Calculated properties

Sr2Ag4Zn5 (Fmmm) was studied in r2SCAN, where its 400–700 nm absorption cross section per volume of a sphere in water in the small-particle limit equals 27 μm²/μm³ and its 700–1350 nm absorption cross section per volume of a sphere in water in the small-particle limit equals 4.7 μm²/μm³. Within r2SCAN, TiZn2Si (P4/mmm) is found to have an EFG Vzz (Ti) of -1.12 ×10²¹ V/m², a Ti quadrupolar asymmetry parameter ηQ of 0.00, a magnitude of the Ti quadrupole coupling constant of 6.67 MHz, a highest-frequency Ti NQR line of 1.43 MHz, an EFG Vzz (Zn) of 4.29 ×10²¹ V/m² and a Zn quadrupolar asymmetry parameter ηQ of 0.91. Within r2SCAN, Ba9Ge3N2 (P-3m1) is found to have a mean net atomic charge of Ba from Bader analysis of 1.11 e, a mean net atomic charge of Ge from Bader analysis of -2.14 e and a mean net atomic charge of N from Bader analysis of -1.77 e. Within r2SCAN, Sr2Au2Ga3 (C2/m) is found to have a mean net atomic charge of Sr from Bader analysis of 1.42 e, a mean net atomic charge of Au from Bader analysis of -1.17 e and a mean net atomic charge of Ga from Bader analysis of -0.17 e. Within r²SCAN+U+rVV10 shifted to the HSE06 gap, (NH4)2CrCl5·H2O (Pnma) is found to have a refractive index in the long-wavelength limit of 1.74, a high-frequency relative permittivity of 3.03, a real refractive index (589 nm) of 1.77, a long-wavelength Δn of 0.042, a Δn at 589 nm of 0.046 and an Abbe no. of 32. BiZnInS4 (Imma) was studied in r2SCAN, where its electron band mass equals 0.24 m₀. Sr2SnSbAs (P21/m) was studied in r²SCAN+rVV10, where its G equals 14.7 GPa, its Young's modulus equals 38.6 GPa, its Poisson's ratio (μ) equals 0.31, its ρ equals 4.79 g cm⁻³, its bulk modulus equals 33.8 GPa and its universal elastic anisotropy (AU) equals 0.79. HgCo(SeCN)4 (I-4) was studied in HSE06, where its calculated energy gap equals 3.14 eV. Ce2CuGe6 (Amm2) was studied in r2SCAN, where its N(EF) equals 0.50 per eV per atom. Within r²SCAN shifted to the HSE06 gap, hexagonal Dy(OH)3 (P63/m) is found to have a refractive index in the long-wavelength limit of 1.74, a high-frequency relative permittivity of 3.02, a real refractive index (589 nm) of 1.75, a long-wavelength Δn of 0.020, a Δn at 589 nm of 0.023 and an Abbe no. of 61. CuAuSe2 (C2/m) was studied in r²SCAN+rVV10, where its electron occupation of the 3d subshell per copper atom equals 9.5, its barycentre of the filled part of the Cu 3d band referenced to the Fermi energy equals -3.25 eV, its electron occupation of the 5d subshell per gold atom equals 9.6, its barycentre of the filled part of the Au 5d band referenced to the Fermi energy equals -3.67 eV, its electron occupation of the 4p subshell per selenium atom equals 4.5 and its barycentre of the filled part of the Se 4p band referenced to the Fermi energy equals -3.65 eV. Within r2SCAN, Ba2Mg12Si7 (P-6) is found to have a mean atomic volume of 21.9 Å³ per atom.